{"formula": "HCOOH adsorbed on aminated monoclinic HfO2(001), with 3.8 bridging NH2 and 3.8 bridging OH per nm²", "case": "coverage 0.95 per nm², intact", "xc": "r2SCAN+rVV10", "remark": "the surface is metastable, as it has a lower form; at best metastable, as a reacted form is lower in r2SCAN+rVV10", "shortest bond from adsorbate O to surface Hf [Å]": 2.38, "minimum H···O distance of the O–H···O hydrogen bonds donated by the adsorbate [Å]": 1.57, "largest change in oxygen-hydrogen bond length on adsorption [Å]": 0.057, "largest change in carbon-oxygen bond length on adsorption [Å]": -0.043, "largest change in carbon-hydrogen bond length on adsorption [Å]": -0.003}